First-principles data

- Np₂N₃ (Ia-3): DFT-r2SCAN average net Bader charge per Np atom 2.21 e, average net Bader charge per N atom -1.48 e
- Tl₆Te₃S (C2/m): r2SCAN+rVV10 average net Bader charge per Tl atom 0.42 e, average net Bader charge per Te atom -0.52 e, average net Bader charge per S atom -0.93 e